Simulation summary

[hybrid DFT (HSE06)] V_O near the Al2SiO5/GaN(0001) interface, 2.6 Å deep in a-Al2SiO5 on Ga-face GaN (0001), interface 1, 2 Si neighbours (remark: one site in one model; a metastable level; includes a wider rearrangement of the stack; not converged with the cell's size; a lower structure may be missing; this method missed its lab check; includes rebonding): trap energy ET − Ev in GaN band-edge reference, vertical transition +1 → +2 = 0.62 eV, lattice relaxation energy following the vertical +1 → +2 transition = 1.99 eV, configuration-coordinate difference ΔQ between the +2 and +1 charge states = 11.0 amu^½ Å
[hybrid DFT (HSE06)] Ga at the Si site near the Si3N4-on-GaN polar-face interfaces, 5.6 Å deep in a-Si3N4 on Ga-face GaN (0001), interface 1, 4 N neighbours (remark: one site in one model; a metastable level; this method missed its lab check): trap energy ET − Ev in GaN band-edge reference, vertical transition 0 → -1 = 2.71 eV, lattice relaxation energy following the vertical 0 → -1 transition = 1.20 eV, trap energy ET − Ev in GaN band-edge reference, vertical transition -1 → 0 = 0.62 eV, lattice relaxation energy following the vertical -1 → 0 transition = 0.89 eV, configuration-coordinate difference ΔQ between the 0 and -1 charge states = 1.9 amu^½ Å
[hybrid DFT (HSE06)] a Ga vacancy near the interface of pseudomorphic Al0.5Ga0.5N on GaN(0001), 4.2 Å into the GaN from interface 2, the N face, (000-1), of GaN against Al0.5Ga0.5N, at a site bonded to 4 N (remark: one site in one model; a metastable level; the defect moves or rebonds away from this site; this method missed its lab check): trap energy ET − Ev in GaN band-edge reference, vertical transition +3 → +2 = 2.21 eV, lattice relaxation energy following the vertical +3 → +2 transition = 1.27 eV, trap energy ET − Ev in GaN band-edge reference, vertical transition +2 → +3 = -0.26 eV, lattice relaxation energy following the vertical +2 → +3 transition = 1.20 eV, configuration-coordinate difference ΔQ between the +3 and +2 charge states = 8.3 amu^½ Å
[hybrid DFT (HSE06)] interstitial H in the near-interface region of the HfO2/GaN(0001) system, HfO2 on N-face GaN(000-1), interface 2, 2.4 Å deep in the GaN, 1 N neighbours for q = +1, 3 Ga for q = -1 (remark: one site in one model; one charge is only metastable; its depth differs with its charge; this method missed its lab check; includes rebonding): trap energy ET − Ev in GaN band-edge reference, vertical transition 0 → +1 = -0.08 eV, lattice relaxation energy following the vertical 0 → +1 transition = 5.63 eV, configuration-coordinate difference ΔQ between the +1 and 0 charge states = 7.9 amu^½ Å
[hybrid DFT (HSE06)] interstitial O in the near-interface region of the Al2O3/GaN(0001) system, 5.9 Å into the GaN from interface 1, the Ga face, (0001), of GaN against Al2O3, bonded to 4 Ga at charge +2, bonded to 3 Ga + 1 N at charge 0 (remark: one site in one model; includes a wider rearrangement of the stack; the defect moves or rebonds away from this site; this method missed its lab check): trap energy ET − Ev in GaN band-edge reference, vertical transition +2 → +1 = 2.38 eV, lattice relaxation energy following the vertical +2 → +1 transition = 0.87 eV, trap energy ET − Ev in GaN band-edge reference, vertical transition +1 → +2 = 0.68 eV, lattice relaxation energy following the vertical +1 → +2 transition = 0.83 eV, configuration-coordinate difference ΔQ between the +2 and +1 charge states = 2.4 amu^½ Å